Within r²SCAN, a (112̄1) slab of trigonal BeMg₂F₆ in P3̄1m is found to have a surface energy per unit area of 0.2 J/m2. tetragonal Cu₅Mg₃As₄ in P4mm was studied in GGA-PBE, where its total magnetic moment per atom equals 0.0 Bohr magnetons per atom. trigonal Al₁₂Th₃Tb₃H in P3m1 (no spin) was studied in r²SCAN, where its cell volume per atom equals 21 A^3/atom. rhombohedral Rb₂GeTeO₆ in R3 (gap: HSE06, wavelength: 589, thickness: 500) was studied in HSE06, changed by as much as spin-orbit coupling changes PBE's, where its computed SOC-corrected band gap equals 4.58 eV. Within r²SCAN, a (101̄0) slab of hcp Ag in P6₃/mmc is found to have a surface energy per unit area of 0.9 J/m2. When Ag (Fm-3m) is measured, the mean surface energy is 1.14 J/m² (crystal-vapor). Within r2SCAN+rVV10, monoclinic Hf₂Te in C2/m is found to have a formation energy from the elements of -0.6 eV/atom. Within r²SCAN, hexagonal Ni₂Sc₂Cl in P6₃/mmc is found to have a cell volume per atom of 18 A^3/atom. trigonal PtSrBaK in P3m1 was studied in r2SCAN+rVV10, where its mass density equals 3.93 g/cc, its decomposition energy ΔEd (compound minus competing phases) equals 38 meV/atom, its energy of cohesion equals 3.27 eV/atom and its N(EF) equals 0.49 per eV per atom. A (001) slab of tetragonal RhNbTh in P4/nmm was studied in r2SCAN+rVV10, where its E_vac − EF equals 2.9 eV. Within r2SCAN+rVV10, a (113) slab of tetragonal CdCl₂ in P4/nmm is found to have a VBM depth below vacuum (semi-local functional) of 8.39 eV and an EA (semi-local DFT) of 6.01 eV. Within optB86b-vdW, triclinic TlSbF₈ in P1̄ is found to have a total magnetic moment per atom of 0.0 Bohr magnetons per atom. InP on GaInAs2 at +0.25% strain, cation first, with Si–Si pairs was studied in GGA-PBEsol, where its magnitude of the barrier strain equals 0.173 %.